When CoVO3 (P-1) is calculated with r²SCAN+U shifted to the HSE06 gap, the refractive index at 589 nm at 30° to the c axis is 2.38, the refractive index at 589 nm for light polarized at 32° to b is 2.41 and the principal refractive index at 589 nm (27° from a) is 2.71.

When C8H12Cl6N6O2Sn (P-1) is calculated with r²SCAN+rVV10 shifted to the HSE06 gap, the refractive index at 589 nm for light polarized at 31° to b is 1.65, the principal refractive index at 589 nm (51° from a) is 1.85 and the principal refractive index at 589 nm (39° from a) is 1.98.

When LiBi(CO3)2 (R-3) is calculated with r²SCAN shifted to the HSE06 gap + spin-orbit coupling, the ordinary refractive index at 589 nm is 2.11 and the refractive index nc at 589 nm is 1.84.

We ran r²SCAN shifted to the HSE06 gap on delta-ZnAu2(CN)4 and found that its refractive index along the b axis at 589 nm is 1.90, its index of refraction along a at a wavelength of 589 nm is 1.94 and its index of refraction at 589 nm for light polarized perpendicular to the ab-plane is 2.04.

We ran r²SCAN+rVV10 shifted to the HSE06 gap on Bi2Te2BrCl (P3m1) and found that its ordinary refractive index at 589 nm is 3.79 and its refractive index nc at 589 nm is 3.27.

When Cs2AuCl5 (I4mm) is calculated with r²SCAN+rVV10 shifted to the HSE06 gap, the ordinary refractive index at 589 nm is 3.82 and the refractive index nc at 589 nm is 2.65.

When Na2SrPbBr6 (R3) is calculated with r²SCAN+rVV10 shifted to the HSE06 gap, the ordinary refractive index at 589 nm is 1.92 and the refractive index nc at 589 nm is 1.89.

We ran r²SCAN shifted to the HSE06 gap + spin-orbit coupling on BiIn2S4 (P4/nnc) and found that its ordinary refractive index at 589 nm is 3.01 and its refractive index nc at 589 nm is 3.11.

We ran r²SCAN shifted to the HSE06 gap on CaBiGaB2O7 (Cmm2) and found that its index of refraction along a at a wavelength of 589 nm is 2.02, its refractive index along the b axis at 589 nm is 1.96 and its refractive index nc at 589 nm is 2.00.

We ran r²SCAN shifted to the HSE06 gap on LiGaSiF6 (P312) and found that its ordinary refractive index at 589 nm is 1.52 and its refractive index nc at 589 nm is 1.51.

When CsRbAuF6 (Cm) is calculated with r²SCAN shifted to the HSE06 gap, the refractive index at 589 nm at 16° to the c axis is 1.66, the refractive index along the b axis at 589 nm is 1.69 and the principal refractive index at 589 nm (16° from a) is 1.80.

We ran r²SCAN shifted to the HSE06 gap on Ba2MgO3 (C2/c) and found that its index of refraction along a at a wavelength of 589 nm is 1.91, its refractive index nc at 589 nm is 1.92 and its refractive index along the b axis at 589 nm is 1.92.